4H-SiC, vanadium-on-carbon substitution, 4H polytype, quasi-cubic (k) C site, neutral, 3 unpaired electrons, V relaxed off the site, like an interstitial beside a vacancy, 1e20 defects/cm³, averaged over directions
functional: r2SCAN + T-matrix and Boltzmann transport
remark: this method missed its lab check; leaves out scattering by the defect's spin or reorientation
lattice thermal conductivity at 300 K (free paths limited by boundaries to 20 nm): 21.0 W/(m K)
lattice thermal conductivity at 300 K (free paths limited by boundaries to 100 nm): 39.7 W/(m K)
lattice thermal conductivity at 300 K (free paths limited by boundaries to 1000 nm): 72.7 W/(m K)

2H-AlN, cadmium-on-aluminum substitution, charge -1, no free-carrier scattering, 1e20 defects/cm³, averaged over directions
functional: r2SCAN + T-matrix and Boltzmann transport
remark: this method missed its lab check on dopants that give free carriers; the defect's scattering is probably a little low
lattice thermal conductivity at 300 K (with only the defect's force-constant change): 210 W/(m K)

ZB InP, arsenic-on-indium substitution, charge +2, no free-carrier scattering, 1e20 defects/cm³
functional: HSE06 (partly with r2SCAN force constants) + T-matrix and Boltzmann transport
remark: the same calculation in r2SCAN missed its lab check on dopants that give free carriers; the defect's scattering is probably a little low
lattice thermal conductivity at 300 K (free paths limited by boundaries to 20 nm): 3.82 W/(m K)
lattice thermal conductivity at 300 K (free paths limited by boundaries to 100 nm): 8.67 W/(m K)
lattice thermal conductivity at 300 K (free paths limited by boundaries to 1000 nm): 19.9 W/(m K)

wurtzite ZnO [P63mc], nickel-on-zinc substitution, charge +1, 3 unpaired electrons, no free-carrier scattering, 1e20 defects/cm³, averaged over directions
functional: HSE06 (partly with r2SCAN force constants) + T-matrix and Boltzmann transport
remark: the same calculation in r2SCAN missed its lab check on dopants that give free carriers; the defect's scattering is probably a little low; leaves out scattering by the defect's spin or reorientation
lattice thermal conductivity at 300 K (free paths limited by boundaries to 20 nm): 10.4 W/(m K)
lattice thermal conductivity at 300 K (free paths limited by boundaries to 100 nm): 20.7 W/(m K)
lattice thermal conductivity at 300 K (free paths limited by boundaries to 1000 nm): 35.8 W/(m K)

zinc-blende GaAs, titanium-on-gallium substitution, charge +1, no free-carrier scattering, 1e20 defects/cm³
functional: HSE06 (partly with r2SCAN force constants) + T-matrix and Boltzmann transport
remark: the same calculation in r2SCAN missed its lab check on dopants that give free carriers; the defect's scattering is probably a little low; from a small supercell, whose images affect the defect strongly
lattice thermal conductivity at 300 K (free paths limited by boundaries to 20 nm): 5.96 W/(m K)
lattice thermal conductivity at 300 K (free paths limited by boundaries to 100 nm): 12.0 W/(m K)
lattice thermal conductivity at 300 K (free paths limited by boundaries to 1000 nm): 20.7 W/(m K)

wurtzite GaN, oxygen at an interstitial site, charge +1, 1 unpaired electron, no free-carrier scattering, averaged over directions
functional: r2SCAN + T-matrix and Boltzmann transport
remark: this method missed its lab check on dopants that give free carriers; the defect's scattering is probably a little low; leaves out scattering by the defect's spin or reorientation
lattice thermal conductivity at 300 K (1e17 defects/cm³): 240 W/(m K)
lattice thermal conductivity at 300 K (1e18 defects/cm³): 238 W/(m K)
lattice thermal conductivity at 300 K (1e19 defects/cm³): 216 W/(m K)
lattice thermal conductivity at 300 K (1e20 defects/cm³): 136 W/(m K)
lattice thermal conductivity at 300 K (1e21 defects/cm³): 56.0 W/(m K)

corundum (Al2O3), antimony-on-aluminum substitution, charge +2, no free-carrier scattering, 1e20 defects/cm³, averaged over directions
functional: HSE06 (partly with r2SCAN force constants) + T-matrix and Boltzmann transport
remark: the same calculation in r2SCAN missed its lab check on dopants that give free carriers; the defect's scattering is probably a little low
lattice thermal conductivity at 300 K (with only the defect's force-constant change): 33.9 W/(m K)

cubic BAs [F-43m], aluminum at an interstitial site, charge +1, no free-carrier scattering, 1e20 defects/cm³
functional: r2SCAN + T-matrix and Boltzmann transport
remark: this method missed its lab check on dopants that give free carriers; rough, as its electronic state depends on the k-points
lattice thermal conductivity at 300 K (free paths limited by boundaries to 20 nm): 15.6 W/(m K)
lattice thermal conductivity at 300 K (free paths limited by boundaries to 100 nm): 34.4 W/(m K)
lattice thermal conductivity at 300 K (free paths limited by boundaries to 1000 nm): 63.1 W/(m K)